DFT results

1. CoNiGe (Pnma): r²SCAN Fermi-level density of states 0.55 per eV per atom
2. NaCo3(HPO4)2(PO4) (C2/c): r2SCAN+U average volume per atom 10.2 Å³ per atom
3. C$_{20}$H$_{19}$Br (Pc): r2SCAN+rVV10 closest C–H contact distance 1.08 Å, nearest-neighbour C–C distance 1.34 Å, closest C–Br contact distance 1.91 Å
4. C14H22O8P2S2 (P-1): r2SCAN + spin-orbit coupling energy separation of the spin-split valence bands 0.00 meV, valence-band spin-splitting constant 0.00 eV Å, conduction-band spin splitting 0.00 meV, spin-splitting parameter α of the conduction band 0.00 eV Å
5. AlThSbO$_6$ (P312): r²SCAN average volume per atom 12.6 Å³ per atom
6. Ag$_2$Zn$_3$Ga$_3$ (C2/m): r²SCAN average volume per atom 16.5 Å³ per atom
7. CoNi (R-3m): r²SCAN ε″ (interband, 3 eV) 14, ε″ (interband, 5 eV) 4.1
8. NdRhSn (P-62m): r²SCAN DOS at the Fermi level (SOC included) 0.78 per eV per atom